First-principles data

With r2SCAN+rVV10, we obtain for NaGe₂Si₄ [Cmcm, #63] a current spin polarization P (majority minus minority) of 0.0 %, a r.m.s. velocity on the Fermi surface of 6.50 10⁵ m/s, a minimum plasma frequency over all directions of 2.30 eV, a ρλ product of 23.7 10⁻¹⁶ Ω m², a ρ_0λ along the optimal transport axis of 13.1 10⁻¹⁶ Ω m² and a product of bulk resistivity and mean free path along the least favourable axis of 45.1 10⁻¹⁶ Ω m².